formula  space group  case  experimental value  functional  remark  result
BaSiTe3  P-1  (010) surface, 7.7 Å film  -  SCAN  doubtful: it includes the strain energy of another functional's geometry  surface energy 0.24 J m-2
MgLaSn  P4/nmm  neutral La vacancy, 24-atom cell  -  mBEEF  -  electronic density of states near the Fermi level (within about 0.4 eV) 0.610 states/eV per atom
ZrPdSi  Pnma  Y substituting for Zr, 1 in 8  -  DFT (r2SCAN)  -  cell parameter a 6.673 Å; lattice constant b 3.919 Å; lattice constant c 7.647 Å; mean dopant-site bond length (CN = 15) 3.109 Å; volumetric strain based on volume per atom 1.537 %
hexagonal Hf4InGaN2  P-6m2, hexagonal  oxygen-on-nitrogen substitution (O_{N}), substitution level 1/8  -  r2SCAN+rVV10  -  electronic density of states near the Fermi level (within about 0.4 eV) 0.327 states/eV per atom
cubic MgScCuZn  F-43m, cubic  (1 1 0) surface plane, thickness t = 6.8 Å  -  PET-OMat-S (machine-learned potential)  -  surface energy 1.13 J m-2
cubic Cu4SnSb  F-43m, cubic  neutral antisite tin on the antimony sublattice (Sn_{Sb}), 24-atom simulation cell, with respect to the elemental phases  -  DFT (r2SCAN)  -  defect formation energy -0.31 eV
Mg2Sn5  P4/mbm  (100) surface, 5.2 Å film  -  WC  -  work function Φ 4.20 eV
orthorhombic RbAuCdS2  Pcca, orthorhombic  (0 0 1) surface plane, thickness t = 7.0 Å  -  DFT-PBEsol  -  electron affinity 2.85 eV
rhombohedral LaNiAl4Ge2  R-3m, rhombohedral  -  -  DFT-PBEsol  -  electronic density of states near the Fermi level (within about 0.4 eV) 0.255 states/eV per atom
Sr2PtAuAl12  I4/mmm  -  -  DFT-PBEsol  -  V/N 19.9 Å3/atom
tetragonal Au2AgCuIn2  P-4m2, tetragonal  neutral copper self-interstitial (Cu_{i}), calculated in a cell of 24 atoms  -  DFT (r2SCAN)  -  largest displacement of a host atom 0.169 Å
tetragonal TaCo3  I4/mmm, tetragonal  (1 0 0) surface plane, thickness t = 3.6 Å  -  BEEF-vdW  -  magnetic moment 0.82 μB per atom
monoclinic Ba2SrTaO6  C2/m, monoclinic  (0 1 0) surface plane, thickness t = 12.1 Å  -  DFT-PBEsol  -  surface energy 0.84 J m-2
hexagonal PdPtGe  P63mc, hexagonal  (10-10) surface plane, thickness t = 14.2 Å  -  mBEEF  -  work function Φ 4.92 eV
stishovite (silicon dioxide)  -  (1 0 0) surface plane, thickness t = 4.2 Å  SiO2 (amorphous): electron affinity 0.9 eV (298 K)  revTPSS  -  electron affinity 3.90 eV
hexagonal Cu13Zn3  P-6m2, hexagonal  -  -  BEEF-vdW  -  electronic density of states near the Fermi level (within about 0.4 eV) 0.276 states/eV per atom
Mg4PdAu2  -  slab model of the (0001) surface, about 15 Å thick, orientation given in the ordered crystal's axes, with aluminum in place of the outermost magnesium  -  rev-vdW-DF2  -  electronic density of states near the Fermi level (within about 0.2 eV) 0.311 states/eV per atom
hexagonal Zr3Rh2AuAl3  P-62m, hexagonal  (10-10) surface plane, thickness t = 18.8 Å  -  MS-B86bl  -  computed band-gap energy 0.00 eV
rhombohedral Sr2Ca2Pt2Pd  R3m, rhombohedral  -  -  DFT-PBEsol  -  enthalpy of formation -0.65 eV atom⁻¹
ErTlSe2  R-3m  -  -  hybrid DFT (HSE06)  -  magnetic moment 0.75 μB per atom
tetragonal TaW6Al  P4/mmm, tetragonal  neutral tungsten monovacancy (V_{W}) (site 1 of 3), calculated in a cell of 32 atoms  -  DFT (r2SCAN)  -  mean outward relaxation of the nearest neighbours around the defect -0.067 Å; largest displacement of a host atom 0.204 Å
hexagonal ZrAuZn4  P6/mmm, hexagonal  niobium-on-zirconium substitution (Nb_{Zr}), substitution level 1/6  -  hybrid DFT (HSE06)  -  electronic density of states near the Fermi level (within about 0.4 eV) 0.335 states/eV per atom
trigonal MgZn3Se2Te2  P3m1, trigonal  iron-on-zinc substitution (Fe_{Zn}) (next to 1 Se and 3 Te), substitution level 1/12  -  hybrid DFT (HSE06)  doubtful: it includes the strain energy of another functional's geometry  energy of substitution 0.51 eV
Fr3CsH4O4  P1  -  -  hybrid DFT (HSE06)  -  bulk modulus K 9 GPa